compound, space group, system, functional, net spin moment [μB/atom]
Y₂CoZn(110) slab, "P4/mmm, No. 123", 7.2-Å-thick slab, hybrid DFT (HSE06), 0.21